## orthorhombic BaAu<sub>5</sub>Ge<sub>2</sub> in Immm
DFT-r2SCAN results
unscreened intraband plasma energy: 4.38 eV
lowest principal unscreened plasma frequency: 3.89 eV
energy of the lowest-lying plasmon: 12.20 eV
percentage of solar radiation absorbed by an opaque slab: 43 %
daylight transmission at 10 nm thickness: 25 %
spectral extent of optical hyperbolicity: 0.00 eV